Formula & Symmetry & Theory & Remark & Mean spacing of the layers [Å] \\
\hline
AgSeO₃ & P2₁/m & r2SCAN+D3(BJ) & - & 7.313 \\
SnGeSb$_4$Te$_8$ & C2/m, #12 & r2SCAN+rVV10 & - & 13.90 \\
CdSn$_2$O$_2$Br$_2$ & C2/m, #12 & r2SCAN+rVV10 & - & 6.708 \\
ZrSnS2Te2 & Pm & r2SCAN+D3(BJ) & - & 6.486 \\
NaOsOCl4 & C2/m & rev-vdW-DF2 & - & 5.782 \\
NbW$_4$S$_5$Se$_5$ & Cm, #8 & r2SCAN+D3(BJ) & - & 6.290 \\
HfZrTi$_2$S$_8$ & C2/m, #12 & HSE06+D3 & - & 5.917 \\
HfSSe & C2/c, #15 & HSE06+D3 & - & 6.216 \\
Hf$_2$VSnSe$_8$ & P2/m, #10 & r2SCAN+D3(BJ) & not the ground state & 6.082 \\
OsTlOCl4 & C2/m & r2SCAN+rVV10 & - & 5.603 \\
NbCrS$_5$ & P2$_1$/m, #11 & r2SCAN+rVV10 & - & 7.792 \\
TaPtSe$_3$Te & Cm, #8 & r2SCAN+D3(BJ) & - & 6.306 \\